DFT (r2SCAN) run on SnTiSe (P4/nmm, #129) finished: volume = 20.3 Å3/atom
DFT (r2SCAN) run on PdSnSe2 (Pmn21) finished: volume = 22.1 Å3/atom